Crystal & Symmetry & System & Functional & Remark & Reduction of the lattice thermal conductivity at 300 K [%] & Added thermal resistivity at 300 K [m K/kW] \\
\hline
ZnInGaO4 & R3m & V on Zn's site, ordered model, charge +1, 2 unpaired electrons, no free-carrier scattering, 1e20 defects/cm³, averaged over directions & r2SCAN + T-matrix and Boltzmann transport & this method missed its lab check on dopants that give free carriers; the defect's scattering is probably a little low; leaves out scattering by the defect's spin or reorientation; the real, disordered material conducts heat much less well; probably a little high, from the phonon mesh & 5.0 & 2.2 \\
monoclinic gallium oxide & - & point defect W_{Ga}, octahedral Ga site, charge +2, 1 unpaired electron, no free-carrier scattering, 1e20 defects/cm³, averaged over directions & r2SCAN + T-matrix and Boltzmann transport & this method missed its lab check on dopants that give free carriers; the defect's scattering is probably a little low; leaves out scattering by the defect's spin or reorientation; probably a little high, from the phonon mesh & 23 & 16 \\
rutile tin dioxide & - & point defect Mn_{Sn}, neutral, 3 unpaired electrons, 1e20 defects/cm³, averaged over directions & PBEsol (partly with r2SCAN force constants) + T-matrix and Boltzmann transport & the same calculation in r2SCAN missed its lab check; leaves out scattering by the defect's spin or reorientation & 13 & 4.1 \\
cubic indium oxide & - & point defect N_{i}, charge +3, no free-carrier scattering, 1e20 defects/cm³ & PBEsol (partly with r2SCAN force constants) + T-matrix and Boltzmann transport & the same calculation in r2SCAN missed its lab check on dopants that give free carriers; the defect's scattering is probably a little low; rough, as an atom is too loosely held to be harmonic & 31 & 34 \\
MgO & Fm-3m & Hf on Mg's site, charge +1, 1 unpaired electron, no free-carrier scattering, 1e20 defects/cm³ & HSE06 (partly with r2SCAN force constants) + T-matrix and Boltzmann transport & the same calculation in r2SCAN missed its lab check on dopants that give free carriers; the defect's scattering is probably a little low; leaves out scattering by the defect's spin or reorientation & 37 & 11 \\
monoclinic hafnium oxide & P2_1/c & point defect Co_{Hf}, charge -2, 3 unpaired electrons, no free-carrier scattering, 1e20 defects/cm³, averaged over directions & PBEsol (partly with r2SCAN force constants) + T-matrix and Boltzmann transport & the same calculation in r2SCAN missed its lab check on dopants that give free carriers; the defect's scattering is probably a little low; leaves out scattering by the defect's spin or reorientation; the host's anharmonic force constants fit less well than usual & 16 & 14 \\